Simulation summary

Ti3Ga intermetallic in Pmmn, (001) surface plane, 10.2 Å thin film / r2SCAN+rVV10+SOC / work function Φ 4.0 eV
Sc2Pd2Ag in P4/mbm / DFT-PBEsol / formation energy from the elements -0.7 eV/atom
LaCu4AsP2 in P4/nmm / vdW-DF-C09 / near-Fermi-level density of states (DOS, window half-width ≈ 0.4 eV) 0.184 states/eV per atom
MgSnPAs in Cc / DFT-PBEsol / cell volume per atom 26 Å^3/atom
NaBiHf2O6 in R3, neutral O vacancy (2-fold site), 40-atom cell / DFT-HSE06 / calculated largest energy gap near the Fermi level 2.105 eV / calculated occupied-unoccupied gap 2.105 eV
HfPd2Au intermetallic in P4/mmm, (110) surface plane, 4.8 Å thin film / DFT-HSE06 (remark: doubtful: it includes the strain energy of another functional's geometry) / surface energy per unit area 1.3 J m-2
Rh8Pt intermetallic, film, in (110) orientation,, ~11 Å slab cut parallel to the {100} planes of the cubic parent structure / optB88-vdW / work function Φ 5.5 eV
PtPd2Ag6 in C2/m / vdW-DF3-opt2 (remark: doubtful) / near-Fermi-level density of states (DOS, window half-width ≈ 0.2 eV) 0.277 states/eV per atom
barium gold aluminum germanide (Ba2Au4AlGe3) in P-4m2, neutral aluminum-on-gold antisite (site 3 of 3), 30-atom supercell, referenced to the pure elements / DFT-r2SCAN / E_form 0.7 eV
palladium copper oxide (Pd3CuO6) in Cmmm, neutral native copper interstitial, 30-atom supercell, referenced to the pure elements / DFT-r2SCAN (remark: doubtful) / E_form 0.6 eV
Ru5Rh in C2/m, (100) surface, 9.4 Å film / DFT-HSE06 / near-Fermi-level density of states (DOS, window half-width ≈ 0.2 eV) 0.870 states/eV per atom
Sc4GaAlN2 in P-6m2, (11-20) surface, 6.4 Å film / DFT-PBEsol (remark: doubtful) / near-Fermi-level density of states (DOS, window half-width ≈ 0.2 eV) 0.830 states/eV per atom